Simulation summary

According to r²SCAN+U, Rb(UO2)2(C2O4)2(OH)·2H2O (P2_1/m) has an E_f of -1.86 eV per atom.
At the DFT (r2SCAN) level, Ti2Ni2Sn (Cmmm) shows an E_f of -0.41 eV per atom.
At the DFT (r2SCAN) level, Co4Ni8Rh (C2/m) shows an E_f of 0.01 eV per atom.
At the DFT (r2SCAN) level, sodium gadolinium palladium fluoride (NaGdPd2F8) (I422) shows an E_f of -2.66 eV per atom.
According to DFT (r2SCAN), La5Pb3 (P63/mcm) has an E_f of -0.75 eV per atom. As measured, it has a formation enthalpy of -0.7458 eV/atom (direct isoperibol calorimetry).
According to DFT (r2SCAN), intermetallic Y6Rh5Cu (Cmmm) has an E_f of -0.77 eV per atom.
According to r²SCAN+rVV10, Rb2TaCl4F2 (C2/m) has an E_f of -2.46 eV per atom.
At the DFT (r2SCAN) level, intermetallic Y2Au4In3 (P-3m1) shows an E_f of -0.64 eV per atom.
According to DFT (r2SCAN), K3H5P4O14 (C2/c) has an E_f of -2.05 eV per atom.
At the DFT (r2SCAN) level, lead cerium tungsten oxide (PbCeWO6) (P-31c) shows an E_f of -2.50 eV per atom.
At the DFT (r2SCAN) level, rubidium cerium actinium oxide (Rb2CeAc2O6) (C2/m) shows an E_f of -2.97 eV per atom.
At the r²SCAN+rVV10 level, CeS2Br2 (C2/m) shows an E_f of -1.53 eV per atom.
At the DFT (r2SCAN) level, Ce2PuN3 (Immm) shows an E_f of -1.66 eV per atom.
At the r²SCAN+rVV10 level, potassium strontium uranium sulfide (K3Sr2US6) (C2/m) shows an E_f of -1.95 eV per atom.
At the r²SCAN+rVV10 level, potassium thallium silver chloride (KTlAgCl3) (P2_1/m) shows an E_f of -1.35 eV per atom.
According to DFT (r2SCAN), intermetallic Zr4RuBi2 (I4/mcm) has an E_f of -0.48 eV per atom.